DFT results

Crystal  Space group  Case  Functional  Calculated energy band gap [eV]
Ca4PCl5  C2/m  -  DD-PBE0  3.90
TiMnTe4  P-3m1, trigonal  pressurized to 2 GPa  HISS  0.00